Within DFT (r2SCAN), Mn₂Ag₁₅O₃ (Cm) is found to have a calculated density of 9.39 g cm⁻³, a decomposition energy ΔEd (compound minus competing phases) of 58 meV per atom, an E_coh of 3.36 eV per atom and an electronic density of states at the Fermi level N(EF) of 0.25 per eV per atom.
Within DFT (r2SCAN), tetragonal BaMoO₄ is found to have a calculated density of 4.90 g cm⁻³, a decomposition energy ΔEd (compound minus competing phases) of -114 meV per atom and an E_coh of 5.91 eV per atom. Experimentally, it has a density of 4.975 g/cm³ (298 K).
HfTaO₃(BO₃) (R3) was studied in DFT-PBE, where its calculated density equals 7.44 g cm⁻³, its decomposition energy ΔEd (compound minus competing phases) equals 109 meV per atom and its E_coh equals 7.22 eV per atom.
Tl₂SrGeS₄ (Cc) (nonmagnetic calculation) was studied in r2SCAN+rVV10, where its theoretical Eg equals 2.0 eV.
TiAs₂Se₅ (C2) was studied in vdW-DF-cx, where its calculated density equals 5.23 g cm⁻³ and its decomposition energy ΔEd (compound minus competing phases) equals 60 meV per atom.
Y₃Bi₅Se₁₂ (Pm) was studied in DFT (r2SCAN), where its formation energy per atom equals -1.1 eV per atom.
Within hybrid DFT (HSE06), Cu₄SiS₄ (P4̄3m) is found to have a theoretical Eg of 0.7 eV.
Within r2SCAN+rVV10, GaGeTe (P-3m1) is found to have a theoretical Eg of 0.5 eV.
CuFeSe2 (I-42d) was studied in r2SCAN linear response, mean field, where its linear-response MFA antiferromagnetic transition temperature T_N equals 981 K.
ordered RbI₁.₅Br₁.₅ (P2₁/m) was studied in r2SCAN+rVV10, where its theoretical minimum direct energy gap equals 2.20 eV.
TiNiAl₂ (Cmcm) was studied in DFT (r2SCAN), where its mean atomic volume equals 14 Å^3/atom.
Within DFT (r2SCAN), Ca₃CoNi₇Cu (R3m) is found to have a magnetization M of 0.3 Bohr magnetons per atom.